First-principles data

At the PBEsol level, rhombohedral ordered Mg₀.₅Hg₀.₅Se in R3m, #160 shows a mean atomic volume of 27.6 Å³/atom.
At the r2SCAN level, the (010) surface plane of orthorhombic HfTa₂Nb₂C₅ (hafnium tantalum niobium carbide) in Imm2, #44 (9.0 Å film) shows a vacuum work function of 3.42 eV.
According to mBJ, a neutral P vacancy (site 2 of 2) in Al3SbP2 in Cc (36-atom cell) has a net spin magnetization integrated over the cell of 1 Bohr magnetons and a largest local spin magnetic moment μ_spin of 0.064 Bohr magnetons.
At the PBEsol level, the (11-20) surface plane of hexagonal ZrWC₂ (zirconium tungsten carbide) in P-6m2, #187 (7.7 Å film) shows an electronic DOS in a window of about ±0.2 eV centered on the Fermi energy of 0.656 states/eV per atom.
When NiFe (tetrataenite, P4/mmm) is measured, the density is 8.28 g/cm³. At the PBEsol level, NiFe in P-6m2 shows a lattice constant a of 2.472 Å, a unit cell dimension c of 4.056 Å, a mass density of 8.859 g cm⁻³, an average nearest-neighbor distance of 2.472 Å and a shortest interatomic distance of 2.472 Å.
At the SevenNet-l3i5 (machine-learned potential) level, monoclinic SnGeSi₄O₁₂ in C2, #5 shows a polycrystalline shear wave velocity of 2.964 km s⁻¹ and a θ_D^el of 401.1 K.
At the PBEsol level, the (100) surface of MgAg3 in I4/mmm (8.2 Å film) shows an average nearest-neighbor distance of 2.841 Å, a film thickness measured between the outermost atomic centers of 6.142 Å and a shortest interatomic distance of 2.828 Å.
At the PBEsol level, tetragonal ordered Hf₀.₅Zr₀.₅Si₀.₅Ge₀.₅O₄ in I-4m2, #119 shows a mean atomic volume of 11.3 Å³/atom.
According to revPBE, the (110) surface plane of orthorhombic WSnS₂Te₂ in Imm2, #44 (10.7 Å film) (remark: doubtful: it includes the strain energy of another functional's geometry) has a surface energy per unit area of 0.11 J m⁻².
According to LDA, a neutral Ga vacancy in trigonal SrGa₂H₂ (strontium gallium hydride) in P-3m1, #164 (40-atom cell) has an electronic DOS in a window of about ±0.4 eV centered on the Fermi energy of 0.101 states/eV per atom.
According to BLYP, a substitutional Nb impurity at the W site in cubic WSBr in F-43m, #216 (1 in 8) (remark: doubtful) has a net spin magnetization integrated over the cell of 1 Bohr magnetons and a largest local spin magnetic moment μ_spin of 0.224 Bohr magnetons.
According to PBE, AuCuSn8 in C222 has a bulk modulus B of 52 GPa.
At the optB88-vdW level, the (110) surface of NaAuPb in Fmmm (7.3 Å film) (remark: doubtful: it includes the strain energy of another functional's geometry) shows a surface energy per unit area of 0.45 J m⁻².
According to PBE+D3(BJ), a nanosheet of monoclinic ordered HfS₀.₅SeTe₀.₅ in Pm, #6 (1 layer) has an average nearest-neighbor distance of 2.639 Å, a z_max − z_min of the atomic positions of 3.485 Å, a lattice constant a of 3.741 Å and a b of 6.478 Å.
According to PBE, HfZrTi2N4 in I4/mmm (remark: doubtful: it includes the strain energy of another functional's geometry) has a formation energy from the elements of -1.88 eV per atom.
According to PBEsol, a neutral Ge antisite on the Si site in orthorhombic ordered Si₀.₅Ge₀.₅ in Pmma, #51 (under -1.2% of biaxial strain in the (100) plane ({110} on the underlying cubic axes), 32-atom cell) has an average outward displacement of the defect's nearest neighbors of 0.039 Å and a maximum change in position of a host atom of 0.041 Å.